Calculated properties

| Formula | Case | Functional | Remark | Harmonic vibrational wavenumber ν̃ [cm^-1] |
|---|---|---|---|---|
| SiO$_2$ (amorphous, surface OH: 4.1 nm⁻²) | band of the bend of OH bonded to Si (the higher in wavenumber of 2 such; one mode per cell) at the reacting site before the step O-H* + O-SiH3* → (O)2SiH2* + H2 (earlier: SiH3(NiPr2) binds at O-H and loses NiPr2 as HNiPr2), simulation cell of 1.5 nm² | r2SCAN+rVV10 | such values missed their lab check in r2SCAN+rVV10; one small patch, and a learned potential made the glass | 1107 |
| clean Si(111)-2×2 with adatoms | gain peak (mostly the Si-H stretch of SiH bonded to four Si) in the infrared difference spectrum (after less before, reacting groups only, field normal to the surface, 20 cm-1 line width) of the step SiH3CH3(g) → SiH2CH3* + H* (at an adatom and the nearest rest atom (bare Si and bare Si)), 1.5 nm² cell | r2SCAN+rVV10 | the product may have lower forms | 2108 |